Computed values

| Crystal | Space group | Case | Method | Remark | Result |
|---|---|---|---|---|---|
| La5Ir2Zn5 | C2/m | - | GGA-PBEsol | - | V/N 24 A^3/atom |
| Sr$_6$Pt$_2$Pd (11$\bar{2}$0) | P$\bar{3}$1m, No. 162 | 11.0 Å thick film | DFT-LDA | doubtful: it includes the strain energy of another functional's geometry | surface formation energy 0.8 J m⁻² |